We ran r2SCAN on one impact of a neutral 35 eV Ar atom on Si(100)-(2×1), with one Cl on each dimer atom (incident along the normal, aimed at a point 0.1 Å from the middle of the widest gap between the top atoms, on a line that passes 1.90 Å from Si 1.2 Å below the top and 0.15 Å from Si 2.5 Å below the top, slab at 0 K, at the moment of the greatest force on the projectile) (remark: not checked against measurements; one trajectory, not a mean) and found that its potential energy (relative to the slab at rest and the projectile far away) is 18.23 eV.
When one impact of a neutral 15 eV Ar atom on fluorinated monoclinic HfO2(-111), with 18.3 F per nm² (incident along the normal, aimed at a point 0.1 Å from the highest Hf atom, on a line that passes 0.54 Å from F 1.8 Å above the top and 0.10 Å from Hf at the top, slab at 0 K, at the moment of the greatest force on the projectile) is calculated with r2SCAN (remark: not checked against measurements; one trajectory, not a mean), the potential energy (relative to the slab at rest and the projectile far away) is 5.47 eV.
When one impact of a neutral 25 eV Ar atom on free sheet of graphene (incident along the normal, on a line that passes 1.10 Å from C at the top and 1.11 Å from C at the top, slab at 0 K, at the moment of the greatest force on the projectile) is calculated with r²SCAN+rVV10 on r²SCAN geometries (remark: not checked against measurements; one trajectory, not a mean), the potential energy (relative to the slab at rest and the projectile far away) is 13.71 eV.
When one impact of a neutral 4 eV Xe atom on clean (111)-oriented platinum surface (polar angle of incidence 45°, impact parameters of 0.94 Å and 1.90 Å with respect to two first-layer Pt atoms, surface temperature 0 K, evaluated when the force on the projectile peaks) is calculated with PBEsol on r²SCAN geometries (remark: not checked against measurements; one trajectory, not a mean), the potential energy (relative to the slab at rest and the projectile far away) is 0.76 eV.
We ran RPBE on r²SCAN geometries on one impact of a neutral 8 eV He atom on clean (100)-oriented tungsten surface (incident along the normal, on a line that passes 1.87 Å from W at the top and 1.94 Å from W at the top, slab at 0 K, at the moment of the greatest force on the projectile) (remark: not checked against measurements; one trajectory, not a mean) and found that its potential energy (relative to the slab at rest and the projectile far away) is 7.96 eV.
When one impact of a neutral 15 eV Ar atom on clean (111)-oriented copper surface (normal incidence, aimed 0.1 Å from the topmost Cu atom, impact parameters 0.10 Å to top-layer Cu and 1.36 Å to Cu lying 2.1 Å below the top, slab temperature 0 K, at maximum force on the projectile) is calculated with r2SCAN (remark: not checked against measurements; one trajectory, not a mean), the potential energy (relative to the slab at rest and the projectile far away) is 10.05 eV.
When one impact of a neutral 25 eV H atom on single-layer MoS2 nanosheet (incident along the normal, aimed at a point 0.1 Å from the highest Mo atom, on a line that passes 1.77 Å from S at the top and 1.80 Å from S at the top, slab at 0 K, at the moment of the greatest force on the projectile) is calculated with r²SCAN+rVV10 on r²SCAN geometries (remark: not checked against measurements; one trajectory, not a mean), the potential energy (relative to the slab at rest and the projectile far away) is 24.49 eV.
We ran RPBE on r²SCAN geometries on one impact of a neutral 25 eV Ar atom on rearranged a-Si3N4 slab with NH2 and NH species (incident along the normal, aimed at a point 0.1 Å from the middle of the widest gap between the top atoms, on a line that passes 1.87 Å from H 2.1 Å below the top and 0.54 Å from N 3.1 Å below the top, slab at 0 K, at the moment of the greatest force on the projectile) (remark: not checked against measurements; one trajectory, not a mean; a learned potential made the glass) and found that its potential energy (relative to the slab at rest and the projectile far away) is 9.81 eV.
When one impact of a neutral 5 eV F atom on clean (110)-oriented molybdenum surface (normal incidence, aimed 0.1 Å from the topmost Mo atom, impact parameters 0.10 Å to top-layer Mo and 1.47 Å to Mo lying 2.1 Å below the top, slab temperature 0 K, at maximum force on the projectile) is calculated with r²SCAN+rVV10 on r²SCAN geometries (remark: not checked against measurements; one trajectory, not a mean), the potential energy (relative to the slab at rest and the projectile far away) is 4.00 eV.
We ran PBEsol on r²SCAN geometries on one impact of a neutral 25 eV Ar atom on rearranged form of amorphous SiO2 with F (incident along the normal, aimed at a point 0.1 Å from the middle of the widest gap between the top atoms, on a line that passes 1.84 Å from F 0.5 Å below the top and 1.56 Å from O 1.2 Å below the top, slab at 0 K, at the moment of the greatest force on the projectile) (remark: not checked against measurements; one trajectory, not a mean; a learned potential made the glass) and found that its potential energy (relative to the slab at rest and the projectile far away) is 11.79 eV.